Simulation summary

Task: estimate the HSE06 hybrid DFT result for Sc on Si's site in diamond cubic Si (space group Fd-3m) (charge 0, spin 1/2, about Cs symmetry, nucleus: Si with 3 Si at 2.32 Å and 1 Sc at 2.67 Å, with the most spin) (remark: sensitive to the k-mesh).
Answer: net unpaired spin inside the atomic Voronoi polyhedron 0.397 electrons, s-orbital spin population in the atom's PAW sphere 0.012 electrons, p-orbital spin population in the atom's PAW sphere 0.157 electrons and integrated d spin density inside the atomic PAW sphere 0.002 electrons